TiSiC$_{2}$ (space group P6$_{3}$mc, no. 186), +1.5% biaxial strain in the (0001) plane by PBEsol => lowest zone-center optical phonon frequency (negative if imaginary) 88.45 cm⁻¹
gamma-triphosphorus pentanitride (space group Imm2, no. 44), +2.4% biaxial strain in the (001) plane by PBEsol+D3(BJ) => CBM effective mass 0.76 mₑ